* Nb8SrO14 (Pbam), interstitial Mg (Mg_{i}): DFT (r2SCAN) (remark: may include the filling of a band) binding energy of one added Mg atom 1.11 eV, voltage for one added Mg atom 0.56 V
* Zr4GaN3 (P63/mmc), interstitial Mg (Mg_{i}): DFT (r2SCAN) (remark: with one Ga atom pushed out of its site, with the framework broken) binding energy of one added Mg atom -0.87 eV
* SnY5Te5 (C2/m), interstitial Mg (Mg_{i}): r2SCAN+rVV10 binding energy of one added Mg atom -0.12 eV, voltage for one added Mg atom -0.06 V, volume that one added Mg atom takes up -1.6 Å³, change of the cell's net moment with one Mg atom added 0.00 μB